crystal, case, method, remark, "BE w.r.t. free Br atom (positive = bound, EF at In₀.₅Ga₀.₅As CB edge) [eV]"
"As dangling bond (backed by one Al, one Ga and one In) with added Br near the interface of Al₂O₃ on As-terminated In₀.₅Ga₀.₅As(001)", "in the In₀.₅Ga₀.₅As layer, 0.8 Å from its lower arsenic-terminated (001) boundary with Al₂O₃ (interface 2)", DFT-r2SCAN, "one site in one model; the site was built around H, so may be tight; a lower structure may be missing; the passivant doesn't stay bonded at the defect; includes a wider rearrangement of the stack; the defect moves or rebonds away from this site; not checked against measurements", 2.44